compound & system & method & remark & ⁵⁵Mn Fermi contact parameter [MHz] & A_aniso(⁵⁵Mn) (A∥ = A_iso + 2A_aniso) [MHz] \\
\hline
GaN & defect pair of a Li atom occupying a Ga lattice site and a Mn atom occupying a Ga lattice site, charge 0, spin 1, about Cs symmetry, nucleus: Mn with 4 N at 1.71 to 1.84 Å, part of the defect and with the most spin & HSE06 & transition-metal guests' couplings missed their lab check; the orbital term is left out, and may be large & -77.2 & -25.7 \\